Computed values

1. Fe$_7$Ni [Pmmm, no. 47], +1% biaxial strain in the (100) plane: DFT (PBEsol) longest Ni bond length in the first coordination shell 2.445 Å, perpendicular strain ε$_⊥$ along the (100) normal -1.200 %
2. Zr$_2$NiGeSi [C2/m, no. 12], +1.2% biaxial strain in the (001) plane: DFT (r2SCAN) longest Ni bond length in the first coordination shell 2.454 Å, perpendicular strain ε$_⊥$ along the (001) normal -1.122 %
3. Fe$_2$CoNiGe$_8$ [Immm, no. 71], +0.8% biaxial strain in the (010) plane: DFT (PBEsol) longest Ni bond length in the first coordination shell 2.350 Å, perpendicular strain ε$_⊥$ along the (010) normal -0.188 %
4. NiAgCu$_2$ [P2/m, no. 10], +1% biaxial strain in the (100) plane: DFT (r2SCAN) longest Ni bond length in the first coordination shell 2.694 Å, perpendicular strain ε$_⊥$ along the (100) normal -0.787 %
5. MnNi$_5$Cu$_6$ [Immm, no. 71], at 9 GPa: DFT (r2SCAN) longest Ni bond length in the first coordination shell 2.512 Å, volumetric strain -4.419 %
6. C$_{10}$H$_{24}$N$_2$NiO$_6$ [C2, no. 5], at 4 GPa: r²SCAN+rVV10 longest Ni bond length in the first coordination shell 2.062 Å
7. Y$_2$NiPdAs$_2$ [Pmc2$_1$, no. 26]: DFT (r2SCAN) longest Ni bond length in the first coordination shell 2.331 Å
8. Fe$_3$PtNi$_4$ [Pmmm, no. 47], +1% uniaxial strain along [100]: DFT (PBEsol) longest Ni bond length in the first coordination shell 2.580 Å, strain averaged over the two transverse directions -0.286 %